surface reaction Ru(PF₃)₂_ads → Ru(PF₃)_ads + PF₃_ads over Ru(0001) / rev-vdW-DF2 (remark: this method puts whole depositions too far uphill; a bond is so stretched that an adsorbate may be little more than its pieces; a ligand is bound by another atom than usual) / surface reaction energy ΔE, each adsorbate in its own cell: -0.60 eV
dissociative ionization of gas-phase PtF₄ by electron impact to give PtF₃⁺ + F + 2e⁻ / ωB97M-V//ωB97X-D3(BJ) (remark: not checked against measurements; a ground state's spin is unsure) / Eth (thermochemical, 0 K): 14.63 eV
Zr₆CuBi₂ in P6̄2m, no. 189, crystal structure from r2SCAN / r2SCAN with spin–orbit coupling / Fermi velocity averaged over the Fermi surface: 2.99 ×10⁵ m/s
clean (110) facet of Mo, reaction Ru(C6H6)(chd) → Ru(C6H6)* + chd* (Ru(C6H6)(chd) = (benzene)(1,3-cyclohexadiene)ruthenium), lateral cell area 1.12 nm², under 10 Pa of gas / transition-state theory on rev-vdW-DF2//r2SCAN+rVV10 (remark: this method missed its lab check on sticking probabilities; crowded by its periodic images; from a constrained structure, not a true saddle; the adsorbed molecule has a nearly broken bond; with estimated vibrations) / Ea(from adsorbed state, 250 °C) in the Arrhenius rate law: 0.87 eV / log10 k_fwd (k_fwd in s⁻¹, adsorbed reactant) at 250 °C: 4.6 / log10(r_fwd / s⁻¹) per site at 250 °C, reverse reaction neglected: 4.0
reconstructed, initially clean β-Si₃N₄(0001) slab with 3 F substituted for each of 5.3 N atoms per nm², reaction N(surface) + 3 HF(g) → 3 F(surface) + NH3(g), surface unit cell of 1.50 nm² / RPBE//r2SCAN+rVV10 (remark: not checked against measurements; a rebuilt layer, which a real surface needn't reach; its edge-sharing tetrahedra may be unusually reactive) / average reaction energy from zero to this coverage: -4.70 eV / average ΔE of reaction over the coverage range from 4.0 per nm² to the present coverage: -2.59 eV
hydroxylated (0001) surface of α-quartz SiO₂ with 9.7 geminal Si-OH groups per nm², etch step (*O)SiF3 + MeOH(g) → *OH + SiF3(OCH3)(g) (MeOH breaking the last Si-O back bond; once the site has reacted with 1 HF), 1.44 nm² supercell / r2SCAN+rVV10 / Si-O distance at the transition state (a bond that the reaction forms): 1.72 Å / O-H distance at the transition state (a bond that the reaction forms): 1.18 Å / scissile O–H bond length in the transition structure: 1.30 angstrom / scissile Si–O bond length in the transition structure: 1.87 angstrom / TS imaginary frequency (lower bound): 1072 cm-1
a free-standing (001) film of 3 cation layers cut from polar orthorhombic (Pca21) ZrO2, polar axis c, 1×2 cell, with 1 × (O²⁻ added on the positive face and O²⁻ taken off on the negative face) per 53 Å² cell / LDA on r2SCAN+rVV10 geometries (remark: not checked against measurements; it may have no barrier to the lower form; only metastable) / surface energy γ (mean of both faces): 2.03 J/m2 / relative energy ΔE referenced to monoclinic P21/c bulk: 1167.7 meV per cation / vacuum level difference between the polar faces (positive minus negative): 0.63 eV
amorphous InGaZnO₄ quenched at 270 K/ps, O atom (bonded to 1 In and 2 Ga at 1.87 to 2.13 Å), non-defective cell, melt-quench realization 1 / r2SCAN with semicore states (remark: such values missed their lab check; a learned potential made the glass) / ¹⁷O quadrupolar coupling constant C_Q: 6.03 MHz
*SiHN(CH₃)₂ → *N(CH₃)₂ + *SiH on the Si-terminated (101̄2) facet of NbSi₂ / optB88-vdW//rev-vdW-DF2 (remark: not checked against measurements) / surface reaction energy ΔE, each adsorbate in its own cell: -0.43 eV
gas-phase reaction GaH2 → GaH + H / a collision-limit estimate on r2SCAN-D4//PBE0-D3(BJ) (remark: not checked against measurements) / log₁₀ of the upper-bound high-pressure-limit rate coefficient in s⁻¹ at 200 °C: -5.1 / log₁₀ of the upper-bound high-pressure-limit rate coefficient in s⁻¹ at 300 °C: -1.5 / log₁₀ of the upper-bound high-pressure-limit rate coefficient in s⁻¹ at 400 °C: 1.0
iridium (Ir) in Fm3̄m, no. 225, (310) face, 15.8 Å slab, with a stepped cut in a cell of 7.19 × 7.19 Å at 115°, for the Ir atom 1.55 Å below the outermost atom / r²SCAN / QTAIM atomic charge: 0.01 e / nearest-neighbor Ir-Ir distance: 2.584 angstrom
cobalt–palladium neutral-atom pair in isolation, zero of energy at infinitely separated atoms, lowest electronic state obtained / scalar-relativistic LDA (remark: not checked against measurements) / interaction energy ΔE_int at 1.3 Å: 24.93 eV / interaction energy ΔE_int at 1.4 Å: 13.90 eV / interaction energy ΔE_int at 1.5 Å: 6.937 eV / interaction energy ΔE_int at 1.6 Å: 2.578 eV / interaction energy ΔE_int at 1.8 Å: -1.635 eV / interaction energy ΔE_int at 2 Å: -2.919 eV